tetragonal AgLaOS(001)/tetragonal AlGaAs2(001) [zincblende (100)] junction
functional: r2SCAN+rVV10
work of separation: 1.64 J/m²
shortest distance across: 2.29 Å
interface dipole: -0.26 eV

trigonal Li2CeP2(10-11)/cubic AlP(100) junction
functional: r2SCAN+rVV10
work of separation: 1.19 J/m²
shortest distance across: 2.31 Å
interface dipole: -1.52 eV

tetragonal TiAl3(001)/orthorhombic BaSiN2(010) junction
functional: r2SCAN+rVV10
remark: this method failed a lab check: work of separation
work of separation: 0.60 J/m²

Ag(111) on W-ended W2B(001) (CuAl2 structure)
functional: r2SCAN+rVV10
work of separation: 3.22 J/m²
work of adhesion (at most twice the metal's surface energy): 2.48 J/m²
contact angle: 0 degrees
spacing: 2.39 Å